DFT results

compound & case & method & remark & result \\
\hline
Al(CH3CH(CH3)O)(N(CH3)2)2 adsorbed on Al-terminated Al3Ti(110) & - & RPBE//rev-vdW-DF2 & the same calculation in rev-vdW-DF2 missed its lab check & E$_{ad}$ (negative = bound) -1.10 eV; formation energy (reference states: Al(s), CH$_4$(g), H$_2$O(g), NH$_3$(g), H$_2$(g)) 5.22 eV \\
WOCl$_4$ adsorbed on silicon (100)-(2×1) terminated with one Cl per dimer atom & molecularly adsorbed at 0.85 per nm² & HSE06-D3//r²SCAN+rVV10 & not checked against measurements & energy of adsorption, negative when adsorption is favorable -0.58 eV \\
NH3 adsorbed on Ru(0001) precovered with 1.3 dmbd per nm² & 1.59 nm² cell, dmbd: 2,3-dimethylbutadiene & optB88-vdW//rev-vdW-DF2 & the same calculation in rev-vdW-DF2 missed its lab check on clean surfaces & E$_{ad}$ (negative = bound) -0.91 eV \\
CH2F2 adsorbed on hydroxylated monoclinic HfO2(-111), with 2.3 terminal OH and 2.3 bridging OH per nm² & coverage 0.76 per nm², intact & r²SCAN+rVV10 & not checked against measurements & energy of adsorption, negative when adsorption is favorable -0.77 eV \\
CO$_2$ on trimethylsilylated α-cristobalite SiO$_2$(101) (2.4 OSiMe3 and 2.4 OH per nm²) & molecularly adsorbed at 0.61 per nm² & rev-vdW-DF2//r²SCAN+rVV10 & not checked against measurements; one of several forms of this termination; at best metastable, as a reacted form is lower in r2SCAN+rVV10 & energy of adsorption, negative when adsorption is favorable -0.32 eV \\
CH$_4$ adsorbed on hydroxylated rutile SnO$_2$(110), with 4.7 terminal OH and 4.7 bridging OH per nm² & molecularly adsorbed at 0.78 per nm² & ωB97M-V//r²SCAN+rVV10 & not checked against measurements; depends on the slab's thickness & energy of adsorption, negative when adsorption is favorable -0.17 eV \\
AlMeCl2 adsorbed on bare anatase TiO2(101) & molecularly adsorbed at 0.86 per nm² & RPBE-D3//r²SCAN+rVV10 & not checked against measurements; counts from the monomer, though the vapour can be largely dimers & energy of adsorption, negative when adsorption is favorable -2.12 eV \\
HNEt2 adsorbed on β-Si3N4(0001) with 6.0 NH2 and 6.0 NH per nm² & molecularly adsorbed at 0.67 per nm² & RPBE-D3//r²SCAN+rVV10 & not checked against measurements & energy of adsorption, negative when adsorption is favorable -0.50 eV \\
H2S adsorbed on amorphous Al2O3 with 7.2 OH per nm² & coverage 0.90 per nm², intact & r²SCAN+rVV10 & not checked against measurements; one small patch, and a learned potential made the glass; the surface is metastable, as it has a lower form & energy of adsorption, negative when adsorption is favorable -0.62 eV \\
W(CH$_3$)$_6$ on tetragonal WSi$_2$(112) with Si termination & - & RPBE//rev-vdW-DF2 & the same calculation in rev-vdW-DF2 missed its lab check & E$_{ad}$ (negative = bound) 0.37 eV; formation energy, ΔE$_{form}$, using solid W, CH$_4$ gas and H$_2$ gas as references 8.18 eV \\
SnCl4 adsorbed on TiN(111), with a full layer of NH in the places of the next N & coverage 1.08 per nm², intact & r²SCAN+rVV10 & not checked against measurements; an idealized termination; at best metastable, as a reacted form is lower in r2SCAN+rVV10 & energy of adsorption, negative when adsorption is favorable -1.48 eV \\
H$_2$O on the Al/Ir-terminated (110) surface of IrAl & - & r²SCAN+rVV10//rev-vdW-DF2 & the same calculation in rev-vdW-DF2 missed its lab check & E$_{ad}$ (negative = bound) -0.69 eV \\